Simulation summary

With r2SCAN, we obtain for a (101)-oriented TlBF4 surface (space group Pnma) (Tl-terminated, with 2 F beneath) a surface energy γ of 0.1 J/m^2.

Calculations on a (001)-oriented Zr6O2N surface (space group Pnnm) (Zr2O-terminated, with Zr2N beneath) with r2SCAN yield a surface energy γ of 1.8 J/m^2.

Calculations on a (101)-oriented Cu3Al surface (space group I4/mmm) (terminated by half a layer of Cu, with Cu and Al beneath) with r2SCAN yield a surface energy γ of 1.9 J/m^2.

Calculations on the (100) surface of Ti2C (space group Fd-3m) (ending in Ti2C over Ti2C) with r2SCAN yield a surface energy γ of 2.1 J/m^2.

Calculations on a (100)-oriented BaNd2NiO5 surface (space group Immm) (BaNd2NiO5-terminated, with BaNd2NiO5 beneath) with r²SCAN+U yield a surface energy γ of 1.3 J/m^2.

Calculations on a (0001)-oriented hexagonal PuH3 surface (space group P6_3/mmc) (H-terminated, with PuH beneath) with r2SCAN yield a surface energy γ of 0.8 J/m^2.

Calculations on a (101)-oriented MnIr4 surface (space group I4/m) (terminated by half a layer of Mn, with Ir beneath) with r2SCAN yield a surface energy γ of 2.8 J/m^2.

Calculations on the (01-12) surface of MoAl5 (space group R-3c) (ending in half a plane of Al over Al and Al) with r2SCAN yield a surface energy γ of 1.4 J/m^2.

Calculations on a (011)-oriented VIr2Al8 surface (space group Immm) (terminated by half a layer of V, with Al beneath) with r2SCAN yield a surface energy γ of 1.9 J/m^2.

Calculations on a (001)-oriented Bi4MgO8 surface (space group P-1) (terminated by half a layer of Bi, with Bi and O beneath) with r2SCAN yield a surface energy γ of 0.4 J/m^2.

Calculations on a (102)-oriented chalcopyrite CuAlTe2 surface (CuAlTe2-terminated, with CuAlTe2 beneath) with r²SCAN+rVV10 yield a surface energy γ of 0.6 J/m^2.

Calculations on a (010)-oriented Tb2CuGe4O12 surface (space group P-1) (O-terminated, with Ge, O and O beneath) with r2SCAN yield a surface energy γ of 0.8 J/m^2.

Calculations on the (100) surface of CdZn4O5 (space group I-4m2) (ending in CdZn4O5 over CdZn4O5) with r2SCAN yield a surface energy γ of 1.1 J/m^2.

With r2SCAN, we obtain for a (10-10)-oriented Mg2B surface (space group P-3m1) (terminated by half a layer of Mg, with MgB beneath) a surface energy γ of 1.1 J/m^2.

With r²SCAN+U, we obtain for a (10-14)-oriented SrMn(SeO4)2 surface (space group R-3) (O-terminated, with O and O beneath) a surface energy γ of 0.2 J/m^2.

Calculations on a (10-10)-oriented ErZnAl surface (space group P6_3/mmc) (ZnAl-terminated, with 2 Er beneath) with r2SCAN yield a surface energy γ of 1.7 J/m^2.

Calculations on a (10-11)-oriented CdZr4(PO4)6 surface (space group R-3) (O-terminated, with O, P, O, O and Zr beneath) with r2SCAN yield a surface energy γ of 1.3 J/m^2.

With r2SCAN, we obtain for a (100)-oriented Ca3MgPd3 surface (space group Cmcm) (Ca3MgPd3-terminated, with Ca3MgPd3 beneath) a surface energy γ of 1.0 J/m^2.

Calculations on the (100) surface of Gd2Mo2C3 (space group C2/m) (ending in half a plane of C over Gd) with r2SCAN yield a surface energy γ of 2.2 J/m^2.

Calculations on the (10-10) surface of Ba3Cr2WO9 (space group P63/mmc) (ending in 2 O over Ba2Cr2O2) with r²SCAN+U yield a surface energy γ of 1.3 J/m^2.

Calculations on a (10-1)-oriented CuMn(PO4)2 surface (space group P2_1/m) (terminated by 2 O, with O beneath) with r2SCAN yield a surface energy γ of 0.6 J/m^2.

With r²SCAN+U, we obtain for a (010)-oriented beta-Ni2As2O7 surface (Ni-terminated, with 2 O beneath) a surface energy γ of 0.7 J/m^2.

With r2SCAN, we obtain for a (100)-oriented Heusler Ni2MnSb surface (terminated by half a layer of MnSb, with 2 Ni beneath) a surface energy γ of 1.4 J/m^2.

Calculations on a (100)-oriented Dy2Pd2In surface (space group P4/mbm) (terminated by half a layer of In, with Pd beneath) with r2SCAN yield a surface energy γ of 1.3 J/m^2.

With r²SCAN+U, we obtain for a (10-10)-oriented FePtSbO6 surface (space group P-31c) (terminated by half a layer of Fe2O4, with PtSbO4 beneath) a surface energy γ of 1.9 J/m^2.

With r²SCAN+rVV10, we obtain for a (100)-oriented C5H3ClCuNS surface (space group P2_1/c) (Cl-terminated, with H beneath) a surface energy γ of 0.1 J/m^2.

Calculations on the (10-14) surface of CaGa2As2 (space group R-3m) (ending in Ga over CaAs2) with r2SCAN yield a surface energy γ of 0.5 J/m^2.

With r²SCAN+rVV10, we obtain for the (010) surface of Ca2MgSb2 (space group Cmc21) (ending in Ca over Sb) a surface energy γ of 0.8 J/m^2.

Calculations on a (110)-oriented GeSe2 surface (space group Ibam) (Se-terminated, with Se and 2 Ge beneath) with r²SCAN+rVV10 yield a surface energy γ of 0.1 J/m^2.

Calculations on the (101) surface of ScMn2Ga5 (space group I4/mmm) (ending in half a plane of Ga over Ga and Mn) with r2SCAN yield a surface energy γ of 1.2 J/m^2.

With r2SCAN, we obtain for the (100) surface of FeCo3Al2 (space group P4/mmm) (ending in half a plane of Co over FeAl2) a surface energy γ of 2.8 J/m^2.

With r2SCAN, we obtain for a (11-2)-oriented BaSn(AsO4)2 surface (space group C2/m) (O-terminated, with O and O beneath) a surface energy γ of 0.7 J/m^2.